Computed values

At the r2SCAN, from the optical spectrum level, BaGe6 (Cmcm) shows a plasma frequency ωp of the free electrons of 4.44 eV.
At the DFT (r2SCAN) level, La2SeF4 (R-3m) shows a D_calc of 6.10 g/cm³ and a cohesive energy of 6.01 eV atom⁻¹.
According to DFT (r2SCAN), CaZnAsH (P4/nmm) has a D_calc of 4.47 g/cm³, an energy relative to competing phases of 65 meV atom⁻¹ and a cohesive energy of 2.94 eV atom⁻¹.
According to DFT (r2SCAN), CaHfN2 (P4/nmm) has a conduction-band effective mass of 0.39 m₀.